Formula	Symmetry	Case	Functional	Remark	Result
interphase-boundary diffusion of N along the coincidence-matched Mo(110)/Ti(0001) interface	-	15:14 coincidence cell, rotation angle 0.4°, Ti strained by 1.4% and -0.6%	r²SCAN	this method missed its lab check; an idealized interface; metastable, as the host can rebuild around the defect; a lower structure of the clean boundary exists	energy difference between substitutional N and the most stable state of N there 3.01 eV
BaF2(111)	-	reaction Ba* + 2 F* + HCOOH(g) → Ba vacancy + BaF(HCOO)(g) + HF(g) at a top Ba atom (originally bonded to 7 F), 1.48 nm² cell	ωB97M-V//r²SCAN+rVV10	r2SCAN+rVV10 missed its lab check on which materials etch	ΔE_rxn per atom removed (overall reaction) 5.89 eV
Si vacancy near the interface of a SiO2 layer on 4H-SiC(1-100)	-	4H-SiC side of interface 2, depth 3.8 Å, site with 4 C neighbors	r²SCAN	one site in one model; the same calculation in HSE06 missed its lab check	(-2/-3) charge transition level above the VBM of 4H-SiC 2.51 eV
ZnO (zinc monoxide)	-	substitutional Ba on the Zn site, neutral defects, 1 × 10²⁰ cm⁻³, directionally averaged	r²SCAN + T-matrix and Boltzmann transport	this method missed its lab check; may not be converged in the phonon mesh	lattice thermal conductivity reduction at 300 K 47 %; defect contribution to the thermal resistivity at 300 K 18 m K/kW
clean c-TaN(100) with a distorted structure	-	N atom (bonded to 2 C and Ta; one of 3 alike) of intact adsorbed Ta(NMe2)5, coverage 0.65 × 10¹⁴ cm⁻²	r²SCAN on r²SCAN+rVV10 geometries	the thin slab distorts; the surface is metastable, as it has a lower form; partly dissociated, with a bond stretched by over 18%	Bader charge on N in the ground state -1.25 e; highest minus lowest initial-state N 1s core-level shift (CLS) among like atoms 0.12 eV
rutile (titanium(IV) oxide)	-	substitutional Mo on the Ti site, total spin moment of 2 μB in the 0 charge state and 3 μB in the -1 charge state, with a metastable structure in the 0 charge state	HSE06	the carrier changes its orbital on the way; depends on the cell's size; such barriers missed their lab check, and real ones can be far lower	electron capture barrier E_b (classical, CCD, initial charge state q = 0) 0.00 eV; Marcus-theory energy barrier to electron capture, initial charge 0 0.00 eV
reaction Ru(C6H6)(chd)* → Ru(cyclo[CH2CHCHCHCHCH])(C6H6)* + H* on Ru(10-15) precovered with 5.9 CO per nm²	-	1.69 nm² cell, chd: 1,3-cyclohexadiene	r²SCAN+rVV10//rev-vdW-DF2	the same calculation in rev-vdW-DF2 missed its lab check on clean surfaces' barriers; any barrier to entering the layer is left out	apparent activation energy relative to the gas-phase reactant -4.05 eV
amorphous In-Ga-Zn oxide (In:Ga:Zn = 1:2:1)	-	O atom (bonded to 2 Ga and 1 Zn; 3.55 Å from the defect) at interstitial H (charge -1; as H on metal; nearest metals Zn at 1.6 Å, Zn at 1.8 Å, Zn at 2.9 Å, In at 3.3 Å and Ga at 3.5 Å)	r²SCAN	not checked against measurements; a learned potential made the glass; usually not the lowest form at this charge; includes a lasting rearrangement of the glass; without the cell's charged background, about 0.2 eV higher per unit of positive charge; with the core hole its sign may differ	O 1s binding energy shift without final-state effects, relative to the O average in the defect-free film 0.03 eV; change in the atom's initial-state O 1s binding energy on introducing the defect -0.03 eV
Rh in place of one Ni atom in the top plane of the Ni-terminated δ-Ni2Si(100) surface	-	axes b < a < c	rev-vdW-DF2	this method missed its lab check on pure metals; run without spin, though it may be magnetic	E_segr from a like site at 4.4 Å depth to this site (negative if exothermic) 0.17 eV
the second transition state in the aqueous cleavage of the Si-Si bond of SiH(SiH3)2-SiH3 (a cluster model of silicon) by OH⁻	-	3 further explicit waters, etchant at 1 mol/L, associative path; at this point: Si-Si breaks	B3LYP-D4/C-PCM	-	magnitude of the imaginary frequency ν‡ 76 1/cm
amorphous HfO2 capacitor with Ti3AlC(001) electrodes	-	Hf atom (bonded to 1 N at 2.04 Å and 5 O at 2.06 to 2.39 Å; bonded to the added N; 2.8 Å into the amorphous HfO2 from the electrode's outer plane) at N on O's site (1.6 Å into the amorphous HfO2 from the electrode's outer plane) in a stack	PBEsol ΔSCF on r²SCAN geometries	atoms' shifts narrowly missed their lab check; one small model of the interface; the stack's own moments are left out; without the defect, a final state screened by an electron from the metal, up to 1 eV under the poorly screened one; the frozen core made Hf's shifts 21% too large in test molecules	ΔE_B(Hf 4f) relative to the same atom in the defect-free system -0.42 eV; Hf 4f initial-state shift referenced to the same atom without the defect -0.52 eV; final-state (screening) contribution to the Hf 4f binding energy shift relative to the same atom in the defect-free structure 0.10 eV
one fluorine atom introduced into the amorphous Ta50N32O18 structure	-	in one cell, at the highest saddle of the easiest endless path, with nearby atoms O 2.14, Ta 2.20, O 2.33, O 2.34, Ta 2.35, Ta 2.41 Å away	r²SCAN	a learned potential made the glass; no mode is imaginary here, as the unstable one also moves the host	vibrational frequency ν_min of F (lowest of 3 modes, fixed host) 80 1/cm; frozen-host F vibrational frequency ν_2 (second of three in ascending order) 242 1/cm; highest of the three F vibrational frequencies with host atoms fixed 524 1/cm
tetragonal strontium titanium oxide	-	substitutional Mg on the Ti site complexed with substitutional F on the O site, charge 0, spin 1/2, on the O site with 4 Sr and 2 Ti at a mean 2.49 Å, about C1 symmetry, nucleus: O with 2 Ti at 1.93 to 2.00 Å and 2 Sr at 2.65 to 2.74 Å, 2.68 Å from the atom with the most spin	HSE06	this charge is never the stable one; some of the distortion may be the host's own	isotropic hyperfine interaction with the oxygen-17 nucleus -9.11 MHz; anisotropic part b of the ¹⁷O hyperfine interaction (A∥ = a_iso + 2b) -10.2 MHz; C_Q(¹⁷O) -1.62 MHz; nuclear quadrupole coupling asymmetry η 0.65; spin-up minus spin-down electron count in the atom's Voronoi cell 0.058 electrons; s-projected spin magnetization within the atom's PAW sphere 0.002 electrons
the reaction AlF* → Al* + F* on Al-terminated NiAl(100)	-	-	rev-vdW-DF2	this method missed its lab check	E_a from the adsorbed reactant 0.57 eV; apparent activation energy relative to the gas-phase reactant -1.87 eV
the aqueous conversion of [Ce(C4H4O4)(H2O)8]⁺ (capped square antiprismatic, doublet, ligand bound by 1 carboxyl O) to [Ce(C4H4O4)(H2O)6]⁺ (dodecahedral, doublet, ligand bound by 2 carboxyl O)	-	balanced by liquid water; ligand, in any protonation state: succinate	r²SCAN-D4/SMD//B3LYP-D4 with no outer waters	not checked against measurements; Ce's f orbital was held fixed, which can move it by several kJ/mol	standard Gibbs energy change at 25 °C 5.7 kJ mol⁻¹
rutile SnO2	P42/mnm	Ca on Sn's site, charge -1, spin 1/2, about Cs symmetry, nucleus: O with 3 Sn at 2.07 to 2.10 Å, 2.84 Å from the atom with the most spin, mean of 2 alike	r²SCAN on HSE06 geometries	in a test radical the isotropic part was over 25% off the all-electron value	isotropic hyperfine interaction with the oxygen-17 nucleus -3.59 MHz; anisotropic part b of the ¹⁷O hyperfine interaction (A∥ = a_iso + 2b) -6.13 MHz
one Sr atom on a substrate-free 1T-HfSe2 single layer with an isolated Se vacancy in the upper atomic plane of Se	-	-	r²SCAN+rVV10	not checked against measurements; may not be converged; assumes that the spin changes freely	penetration barrier from above, relative to the landing site 3.33 eV; energy barrier for penetration through the sheet from below, measured from the landing site 2.88 eV
CdS (cadmium(II) sulfide)	#216	(1 1 1) face, S atom 0.07 Å beneath the outermost atom on one side of a stepped slab, thickness 20.4 Å, in-plane cell 8.31 Å × 8.31 Å, cell angle 60°	r²SCAN	may depend on the slab's thickness	Bader charge -0.81 e; closest S-Cd contact 2.444 angstrom
the aqueous cleavage of the Ge-O bond of Ge(OH)3-OSiH3 (a cluster model of SiGe's oxide) by water	-	4 further explicit waters, in pure water, associative path	LC-ωPBE-D3(BJ)/SMD//B3LYP-D4	this method missed its lab check	activation free energy at 25 °C (largest rise from the reactants or any earlier minimum) 56.7 kJ mol⁻¹; log10(k_Eyring/s⁻¹) per bond at 25 °C in pure water 2.9
gaseous ZrCl4(py)	-	name: tetrachloro(pyridine)zirconium	binary-encounter-Bethe (BEB) theory on G0W0 levels//ωB97X-D3(BJ)	not checked against measurements	total ionisation cross section σ_ion for 100 eV electrons 29.9 Å²; total ionisation cross section σ_ion for 200 eV electrons 23.4 Å²; total ionisation cross section σ_ion for 500 eV electrons 13.5 Å²; total ionisation cross section σ_ion for 1000 eV electrons 8.16 Å²
a-InGaZnO (In:Ga:Zn = 1:3:2)	-	O atom (bonded to 1 In and 2 Ga; 2.88 Å from the defect) at an O vacancy (charge +2; the missing O was bonded to 3 Ga; nearest metals Ga at 1.9 Å, Ga at 2.1 Å, Ga at 2.4 Å, Ga at 3.3 Å and Ga at 3.3 Å)	r²SCAN	not checked against measurements; a learned potential made the glass; includes a lasting rearrangement of the glass; without the cell's charged background, about 0.2 eV higher per unit of positive charge; with the core hole its sign may differ	O 1s binding energy shift without final-state effects, relative to the O average in the defect-free film 0.20 eV; change in the atom's initial-state O 1s binding energy on introducing the defect -0.26 eV
monolayer puckered GeS (free-standing) containing Si_Ge	-	-	HSE06	such sites, shapes and spins missed their lab check	overall spin moment when the charge is -2 0.0 μ_B; nearest-neighbor Si–S distance in charge state -2 2.11 angstrom; net Bader charge of Si in the -2 charge state 1.71 e
InP (indium monophosphide)	-	substitutional S on the P site complexed with a P-on-In antisite defect, charge +1, C3v symmetry, local vibrational mode: the 3rd highest of 6 found about its light atoms, 2-fold degenerate, in a phonon gap	r²SCAN	its lab check passed, but had no case like this; further local modes may be missing	harmonic isotope shift for ³²S → ³⁴S at the S atom of the defect -2.4 1/cm
orthorhombic Hf0.5Zr0.5O2 slab between the (111) surfaces of two TiN electrodes, with a further 5.6 O atoms per square nanometre	-	O atom (bonded to 2 Ti at 2.02 Å and 2 Zr at 2.08 to 2.80 Å; 2.3 Å from the defect's centre; 1.4 Å outside the electrode's outer plane that the polarization points away from) at interstitial F (2.1 Å into the orthorhombic Hf0.5Zr0.5O2 from the electrode's outer plane that the polarization points away from) in a stack	r²SCAN ΔSCF	atoms' shifts narrowly missed their lab check; one small model of the interface; the oxide has a head-to-head domain wall; the oxide's binding energies are probably too high	O 1s XPS peak position in binding energy (E_F = 0, calibrated to one measured peak) 530.43 eV
Cu (copper)	#225	Rh_Cu-H_i pair, separated by 1.73 Å, 4 host atoms adjacent to both, 5 Cu around H, 108-site supercell	RPBE on rescaled r²SCAN geometries	not checked against measurements	E_bind (> 0 attractive, < 0 repulsive) 0.251 eV
hexagonal lanthanum(III) oxide	#164	O vacancy complexed with substitutional Al on the La site, charge +2, at a 6-fold site of O, 4-fold site of O and a 4-fold site of O, C1 symmetry, local vibrational mode: the 2nd highest of 4, mainly a stretch of O-Al	r²SCAN	its lab check passed, but had no case like this	harmonic wavenumber shift Δν for ¹⁸O-for-¹⁶O substitution at one oxygen atom 1.80 Å from the defect's aluminum -19.0 1/cm
a-In-Ga-O (cation ratio In:Ga = 1:5)	-	Ga atom (bonded to 4 O; 3.89 Å from the defect) at an O vacancy (charge 0; the missing O was bonded to 1 In and 2 Ga; nearest metals Ga at 1.4 Å, In at 1.7 Å, Ga at 2.6 Å, Ga at 3.5 Å and Ga at 3.5 Å)	HSE06 on r²SCAN geometries	such values missed their lab check; a learned potential made the glass; includes a lasting rearrangement of the glass; the sign means little, as η is near 1	⁷¹Ga quadrupole coupling C_Q (eQV_zz/h) 15.0 MHz
Ru at the Rh(111)/TiN(001) coincidence interface	-	1.00 nm² of interface per solute atom, surface cell ratio 16:11, relative rotation 4.3°, residual TiN strain 2.4% / -0.8%	GGA-PBEsol	not checked against measurements; an idealized interface, with no sites tried inside the TiN	min E_seg vs. substitutional solute in bulk Rh (E_seg < 0: segregation favored) -0.01 eV
bare zinc-blende ZnS(110)	-	Cl atom (in Cl3Si; bonded to Si; one of 2 alike) of reacted SiCl4 (split into Cl3Si (on S and Zn) and Cl (on Zn)), coverage 0.82 × 10¹⁴ cm⁻²	r²SCAN ΔSCF on r²SCAN+rVV10 geometries	not checked against measurements; other products may be lower	E_B(Cl 2p3/2) − E_B(Cl 2p3/2, Cl bonded to Si in SiCl4 gas) -1.63 eV; initial-state contribution to the Cl 2p3/2 core-level shift relative to Cl bonded to Si in gas-phase SiCl4 -0.43 eV; electronic relaxation part of the chlorine 2p3/2 XPS shift, referenced to Cl attached to Si in SiCl4 vapour -1.20 eV
AlN (aluminium nitride)	-	Al vacancy complexed with substitutional Ga on the Al site, charge 0, spin 3/2, about Cs symmetry, nucleus: Ga with 4 N at 1.92 to 1.95 Å, part of the defect, 3.75 Å from the atom with the most spin	PBEsol on HSE06 geometries	the isotropic part lacks core polarization	⁶⁹Ga isotropic hyperfine coupling -23.9 MHz; ⁶⁹Ga anisotropic hyperfine parameter b (A∥ = a + 2b) 1.11 MHz
rhombohedral lanthanum aluminum oxide	#167	substitutional Pd on the Al site	r²SCAN	-	net atomic charge of Pd from Bader analysis, defect charge state +1 1.52 e; net atomic charge of Pd from Bader analysis, defect charge state 0 1.28 e; net atomic charge of Pd from Bader analysis, defect charge state -1 1.03 e; net atomic charge of Pd from Bader analysis, defect charge state -3 0.20 e
bare (110) surface of GaSb	-	etch step *SbH + HBr(g) → Br (on 1 Ga) + *SbH-H (HBr splitting its H-Br bond; once the site has reacted with 1 HBr), 1.58 nm² surface cell	RPBE//r²SCAN+rVV10	not checked against measurements	adsorption energy E_ads before reaction (negative = exothermic) -0.18 eV; E(product) − E(separated reactants) -0.13 eV